First-principles data

Lu4FeCd3 (P4/mmm)
functional: PET-OMat-S (machine-learned potential)
remark: doubtful: it relaxed to a cell whose proportions differ from the given one's by over 8%
Voigt–Reuss–Hill shear modulus: 25.65 GPa
Young's modulus (Voigt–Reuss–Hill average): 67.05 GPa
c11: 88.83 GPa
c12: 33.59 GPa
c13: 49.50 GPa
c33: 79.24 GPa